* baddeleyite-type hafnium(IV) oxide, nearest-neighbor Nb(Hf)–C(O) pair, charge 0, spin 1/2, on the O site with 4 Hf at a mean 2.20 Å, about C1 symmetry, nucleus: O with 3 Hf at 2.04 to 2.15 Å, 2.9 Å from the atom with the most spin: r²SCAN on HSE06 geometries (remark: this charge is never the stable one; in a test radical the isotropic part was over 25% off the all-electron value) ¹⁷O hyperfine coupling (A_xx + A_yy + A_zz)/3 -9.55 MHz, electron–nuclear dipolar coupling constant T for ¹⁷O (A∥ = A_iso + 2T) -4.32 MHz
* α-aluminum(III) oxide, nearest-neighbor H(i)–Zr(Al) pair, charge +1, spin 1/2, about C1 symmetry, nucleus: O with 1 H at 1.59 Å and 4 Al at 1.90 to 2.04 Å, 1.59 Å from the atom with the most spin: HSE (remark: this charge is never the stable one) ¹⁷O hyperfine coupling (A_xx + A_yy + A_zz)/3 -91.2 MHz, electron–nuclear dipolar coupling constant T for ¹⁷O (A∥ = A_iso + 2T) -27.0 MHz, ¹⁷O quadrupole coupling constant 1.66 MHz, η 0.55, Voronoi spin population of the atom 0.158 electrons, integrated s spin density inside the atomic PAW sphere 0.011 electrons